formula  space group  functional  result
AgCuGa2Te2Se2  C2  r2SCAN+rVV10  ⟨q_Bader⟩(Ag) 0.22 e; ⟨q_Bader⟩(Cu) 0.34 e; ⟨q_Bader⟩(Ga) 0.88 e; ⟨q_Bader⟩(Te) -0.43 e; ⟨q_Bader⟩(Se) -0.73 e
InGa4Sn  P6/mmm, no. 191  r2SCAN meta-GGA  unscreened plasma energy of the conduction electrons 8.11 eV; unscreened plasma energy (minimum over polarisation directions) 7.36 eV; position of the lowest plasmon resonance 13.04 eV; plasmonic quality factor −ε_1/ε_2 at 633 nm 0.61; α_s (opaque sample) 21 %; visible light transmittance of a 10 nm film 10 %
SrCuV2O7  Pnma, no. 62  r2SCAN+U  energy above hull (E_hull) 8 meV atom⁻¹; mass density 4.14 g/cm³
Hf3IrZn2  P-3m1, no. 164  r2SCAN meta-GGA  unscreened plasma energy of the conduction electrons 3.23 eV; unscreened plasma energy (minimum over polarisation directions) 2.91 eV; position of the lowest plasmon resonance 17.50 eV; plasmonic quality factor −ε_1/ε_2 at 633 nm 0.03; α_s (opaque sample) 43 %; visible light transmittance of a 10 nm film 24 %